| Formula | System | Method | Change in cation energy upon geometry optimization from the neutral structure [eV] | Energy change of the anion on relaxation from the neutral geometry [eV] |
|---|---|---|---|---|
| gaseous PtF4 | name: platinum tetrafluoride | ωB97M-V//ωB97X-D3(BJ) | -0.21 | -0.24 |